{"formula": "CaCu9Cd2", "case": "film, in (100) orientation,, ~8 Å thick, outermost Cd replaced by Hg", "xc": "N12-SX", "E_vac − EF [eV]": 4.23}
{"formula": "ScPt9Sn2", "sg": "P4/mmm", "case": "neutral Sc-on-Sn antisite defect (Sc_Sn), supercell size: 24 atoms, reference: pure elements", "xc": "hybrid DFT (HSE06)", "remark": "doubtful: it includes the strain energy of another functional's geometry", "formation energy [eV]": -2.63}
{"formula": "ScBiSe", "sg": "P4/nmm", "xc": "DFT (LDA)", "mean density of states in a window of roughly ±0.4 eV centred on EF [states/eV per atom]": 0.537}
{"formula": "HfZr2TiN4", "sg": "P4mm", "case": "Mo-for-Zr substitution (Mo_Zr) (site 1 of 2), 1-in-8 replacement", "xc": "DFT (r2SCAN)", "length of lattice vector a [Å]": 3.172, "c [Å]": 8.954, "average bond length at the dopant site (6 nearest neighbors) [Å]": 2.259, "relative change in volume per atom [%]": -1.154}